{"compound": "CuAg4S2", "space_group": "R-3m, No. 166", "method": "r²SCAN", "remark": "doubtful: the average over energy may be far from the value at the Fermi level itself, and can even change the other way", "density of states within about 0.2 eV of the Fermi energy [states/eV per atom]": 0.348}
{"compound": "Pt2Ir", "system": "(10-10) slab, about 12 Å thick ({211} on the underlying cubic axes), with Pd for the outermost Pt", "method": "PBEsol", "density of states within about 0.2 eV of the Fermi energy [states/eV per atom]": 1.551}
{"compound": "(110) NiAgRb2F6 surface", "space_group": "Fm-3m, No. 225", "system": "11.9 Å film", "method": "r2SCAN+rVV10", "density of states within about 0.2 eV of the Fermi energy [states/eV per atom]": 0.131, "electron spin polarization in an energy window around EF [%]": 100, "highest spin moment of any atom [Bohr magnetons]": 1.274}
{"compound": "Ba2YMoO6", "space_group": "Fm-3m", "method": "PBEsol", "density of states within about 0.2 eV of the Fermi energy [states/eV per atom]": 0.334}
{"compound": "Ca2O2Cl3", "space_group": "C2/m, No. 12", "method": "OFR2", "density of states within about 0.2 eV of the Fermi energy [states/eV per atom]": 0.634}
{"compound": "ZnIrMnTi", "system": "(110) slab, about 8 Å thick, with Hf for the outermost Ti", "method": "r²SCAN", "density of states within about 0.2 eV of the Fermi energy [states/eV per atom]": 0.413, "electron spin polarization in an energy window around EF [%]": 8.42, "highest spin moment of any atom [Bohr magnetons]": 3.645}
{"compound": "MoCo2", "space_group": "Cmcm", "system": "(001) surface, 8.2 Å film", "method": "HSE06", "density of states within about 0.2 eV of the Fermi energy [states/eV per atom]": 0.452, "electron spin polarization in an energy window around EF [%]": 3.70, "highest spin moment of any atom [Bohr magnetons]": 1.998}
{"compound": "(001) Ag3Te2 surface", "space_group": "P-421m, No. 113", "system": "20.5 Å film", "method": "r²SCAN", "density of states within about 0.2 eV of the Fermi energy [states/eV per atom]": 0.708}
{"compound": "(001) CoHfSi surface", "space_group": "Pnma, No. 62", "system": "7.0 Å film", "method": "BEEF-vdW", "density of states within about 0.2 eV of the Fermi energy [states/eV per atom]": 0.941}
{"compound": "CuSc4Mg3", "space_group": "P4/mmm, No. 123", "method": "HSE06", "density of states within about 0.2 eV of the Fermi energy [states/eV per atom]": 0.604}
{"compound": "(010) Ga2InSb3 surface", "space_group": "C2221, No. 20", "system": "9.4 Å film", "method": "PBEsol", "remark": "doubtful: the cells may differ in a second way, such as a distortion that only some of them made, so their differences needn't come from the stated change", "density of states within about 0.2 eV of the Fermi energy [states/eV per atom]": 0.385}
{"compound": "(110) PbCa surface", "space_group": "P4/mmm, No. 123", "system": "20.1 Å film", "method": "HSE06", "density of states within about 0.2 eV of the Fermi energy [states/eV per atom]": 0.411}